First-principles data

PET-OMAD-S (machine-learned potential) run on SnGeSb4Te2Se6, isolated sheet finished: formation energy per atom = -0.21 eV/atom
r2SCAN+rVV10 run on Rh2Ni3Al10 (P4/mmm, no. 123), neutral Ni-on-Rh antisite defect, 30-atom cell, from the pure elements (remark: doubtful: it includes the strain energy of another functional's geometry) finished: defect formation enthalpy ΔH_f = 1.04 eV
PBE run on (010) HfZrH4 surface (C2/m, no. 12), 5.3 Å film finished: electron work function = 2.73 eV
revPBE run on WMoAs2I2, isolated sheet (remark: doubtful) finished: electron work function = 2.98 eV
MACE-MPA-0 (machine-learned potential) run on Ga2AlNAs2 (Imm2, no. 44) (remark: doubtful: it relaxed to a cell whose proportions differ from the given one's by over 8%) finished: formation energy per atom = -0.34 eV/atom
PBEsol run on Hg2SSe (P3m1, no. 156), neutral Se vacancy, under -3% of biaxial strain in the (0001) plane, 36-atom cell, from the pure elements (remark: doubtful) finished: defect formation enthalpy ΔH_f = 1.56 eV
PBE run on WReO6 (P4/mmm, no. 123), Nb incorporated on the W sublattice, 1 in 4 finished: lattice constant a = 3.824 angstrom, lattice parameter c = 7.662 angstrom, ⟨d_NN⟩ (dopant site, 6-fold coordination) = 1.963 angstrom, change in average atomic volume = 0.933 %
r2SCAN run on Pt6TeSe10S, isolated sheet (remark: doubtful) finished: ionization potential (IP) = 5.80 eV
WC run on cubic VC, S incorporated on the C sublattice, 1 in 16 finished: D(E) averaged from about 0.4 eV below to about 0.4 eV above E_F = 0.494 states/eV per atom
SevenNet-0 (machine-learned potential) run on TaNb6P7 (P-6m2, no. 187), neutral P vacancy (site 1 of 4), 42-atom cell, from the pure elements finished: defect formation enthalpy ΔH_f = 2.83 eV
BLYP run on (010) SnGeSTe surface (Cm, no. 8), 8.4 Å film finished: electron affinity χ = 3.63 eV
HSE06@PBE run on Sn3GeO4 (I4mm), sheet, 2 layers (remark: doubtful: the step to a band edge, which was taken from another method's bands, may not hold here) finished: ionization potential (IP) = 5.13 eV
HSEsol run on Ti2CrN3 (Immm, no. 71) finished: maximum local spin moment = 2.231 Bohr magnetons
PET-OMat-S (machine-learned potential) run on LiNiCdIn (F-43m, no. 216) (remark: without LO-TO splitting) finished: highest phonon wavenumber at q = 0 (without LO–TO splitting) = 348 1/cm
PET-OMAD-S (machine-learned potential) run on 2H-TaS2, isolated sheet, 1 layer (remark: doubtful: it includes the strain energy of another functional's geometry) finished: formation energy per atom = -1.11 eV/atom
PBE run on (001) Ti2NbN3 surface (I4/mmm, no. 139), 6.4 Å film (remark: doubtful: it includes the strain energy of another functional's geometry) finished: surface energy σ = 1.23 J m-2